Computed values

[DFT-PBEsol] Zr2Ge, (100) film, about 8 Å thick, with Sn for the outermost Ge: electronic DOS in a window of about ±0.2 eV centered on the Fermi energy = 1.172 states/eV per atom
[HISS] Sc2ZrGa2 (space group P4/mbm), (101) surface, 12.3 Å film (remark: doubtful: the cells may differ in a second way, such as a distortion that only some of them made, so their differences needn't come from the stated change): electronic DOS in a window of about ±0.2 eV centered on the Fermi energy = 0.693 states/eV per atom
[r2SCAN+D3(BJ)-ATM] RbFrO₄ (space group C2/m): electronic DOS in a window of about ±0.2 eV centered on the Fermi energy = 1.896 states/eV per atom
[DFT-PBEsol] Ba4InO, (001) film, about 9 Å thick (on the ordered crystal's own axes): electronic DOS in a window of about ±0.2 eV centered on the Fermi energy = 1.225 states/eV per atom
[r2SCAN+rVV10] Co₂CaSiP (space group I4mm), (100) face, 7.6 Å thick film: electronic DOS in a window of about ±0.2 eV centered on the Fermi energy = 0.740 states/eV per atom
[DFT-r2SCAN] Pd6AuIn8 (space group R-3), (10-11) surface, 12.5 Å film: electronic DOS in a window of about ±0.2 eV centered on the Fermi energy = 0.451 states/eV per atom
[r2SCAN+SOC] AlCu₂Ta (space group P4/mmm): electronic DOS in a window of about ±0.2 eV centered on the Fermi energy = 0.441 states/eV per atom, average electron speed at the Fermi level = 6.372 10⁵ m/s
[DFT-PBEsol] GaInAg₂Sr (space group Imm2), (010) face, 4.5 Å thick film: electronic DOS in a window of about ±0.2 eV centered on the Fermi energy = 0.594 states/eV per atom
[DFT (LDA)] RuCaP (space group P4/nmm), (100) face, 12.1 Å thick film: electronic DOS in a window of about ±0.2 eV centered on the Fermi energy = 0.707 states/eV per atom
[DFT-r2SCAN] PdV, film with its surfaces parallel to the (001) planes, ≈12 Å thick, Pd → Ni substitution at the outermost Pd sites: electronic DOS in a window of about ±0.2 eV centered on the Fermi energy = 1.244 states/eV per atom
[HSE12s+SOC] Mo₃Ti₂Si₄ (space group P2₁/c), (100) face, 12.3 Å thick film: electronic DOS in a window of about ±0.2 eV centered on the Fermi energy = 0.510 states/eV per atom
[DFT (LDA)] YIn6 (space group P4/nbm), (101) surface, 7.7 Å film: electronic DOS in a window of about ±0.2 eV centered on the Fermi energy = 0.542 states/eV per atom
[DFT-HSE06] Au₃Pt, film with its surfaces parallel to the (112̄0) planes, approximately 7 Å thick, {110} in cubic notation, with lithium replacing the outermost gold (remark: doubtful): electronic DOS in a window of about ±0.2 eV centered on the Fermi energy = 0.291 states/eV per atom
[N12] GaZn₈Ag₂ (space group C2/m), (100) face, 13.4 Å thick film: electronic DOS in a window of about ±0.2 eV centered on the Fermi energy = 0.308 states/eV per atom
[BLYP] ZnIr₃Ru₂ (space group P4/mmm), (101) face, 13.1 Å thick film: electronic DOS in a window of about ±0.2 eV centered on the Fermi energy = 0.951 states/eV per atom
[HISS+SOC] Sn₂Ca₂AsP, film with its surfaces parallel to the (110) planes, ≈12 Å thick, Ca → Sr substitution at the outermost Ca sites: electronic DOS in a window of about ±0.2 eV centered on the Fermi energy = 0.227 states/eV per atom
[r2SCAN+D3(BJ)] ZrSnSe4 (space group C2/m), sheet, 2 layers: electronic DOS in a window of about ±0.2 eV centered on the Fermi energy = 0.163 states/eV per atom
[DFT-r2SCAN] GaPtTi (space group P6₃/mmc), (112̄0) face, 8.7 Å thick film: electronic DOS in a window of about ±0.2 eV centered on the Fermi energy = 0.771 states/eV per atom
[DFT-PBEsol] Ru₂Si (space group C2/m), (100) face, 19.4 Å thick film: electronic DOS in a window of about ±0.2 eV centered on the Fermi energy = 0.758 states/eV per atom
[DFT-PBEsol] GaRh₂V (space group I4/mmm), (100) face, 3.9 Å thick film: electronic DOS in a window of about ±0.2 eV centered on the Fermi energy = 0.889 states/eV per atom, DOS spin polarization near E_F = -17.33 %, largest atomic spin magnetic moment = 0.634 Bohr magnetons
[vdW-DF-cx] Ag₂Au₈Sc, film with its surfaces parallel to the (100) planes, slab thickness of about 14 Å, indexed in the ordered cell, Ag atoms nearest the surface replaced with Zn: electronic DOS in a window of about ±0.2 eV centered on the Fermi energy = 0.281 states/eV per atom
[DFT-PBEsol] CoMnS3 (space group P21/m), (100) surface, 11.3 Å film: electronic DOS in a window of about ±0.2 eV centered on the Fermi energy = 0.550 states/eV per atom, DOS spin polarization near E_F = 6.31 %, largest atomic spin magnetic moment = 2.617 Bohr magnetons
[optPBE-vdW] Ga₂ZnSr (space group Cmcm), (001) face, 6.7 Å thick film (remark: doubtful): electronic DOS in a window of about ±0.2 eV centered on the Fermi energy = 0.469 states/eV per atom
[mBEEF] Ba2NiP (space group R3m), (11-20) surface, 4.1 Å film: electronic DOS in a window of about ±0.2 eV centered on the Fermi energy = 0.534 states/eV per atom